DFT-HSE06 predicts that the (001) surface of Ba4Bi2S (C2/m) (8.4 Å film) has an electron affinity of 2.23 eV.
TPSS gives the (11-20) surface of CsKCd2P2 (P-3m1) (8.8 Å film) an electron affinity of 2.27 eV.
r2SCAN+rVV10 gives a two-dimensional crystal of ordered PtSe1.5Te0.5 (#12) (1-layer-thick film) an electron affinity of 4.36 eV.
N12-SX gives a (100)-oriented Al2 Ga1 P1 Sb2 surface (#44) (film 4.2 angstroms in thickness) an electron affinity of 3.31 eV.
DFT-HSE06 predicts that a (10-10)-oriented α-UO3 surface (#164) (film 16.3 angstroms in thickness) has an electron affinity of 5.30 eV.
DFT-r2SCAN gives the (11-20) surface of CoOsF6 (R-3) (13.0 Å film) an electron affinity of 6.26 eV.
DFT-HSE06 gives a (010)-oriented Cd1 Hg2 S3 surface (#9) (film 6.2 angstroms in thickness) an electron affinity of 4.18 eV.
vdW-DF-C09 predicts that a two-dimensional crystal of Ag1 C1 N1 O1 (#11) (2L) has an electron affinity of 4.21 eV.
HSE03 gives a (100)-oriented I5 In4 Tl1 surface (#71) (film 9.6 angstroms in thickness) an electron affinity of 2.73 eV.
HISS gives the (100) surface of K2PtSb2 (Cmcm) (6.9 Å film) an electron affinity of 1.58 eV.
DFT (LDA) gives the V_C⁰ defect (site 1 of 3) in a sheet of B2 C8 Cu1 N8 (19-atom supercell) (remark: doubtful) an electron affinity of 7.03 eV.
DFT-HSE06 gives the (11-20) surface of MgPbS2 (R-3m) (5.8 Å film) an electron affinity of 3.68 eV.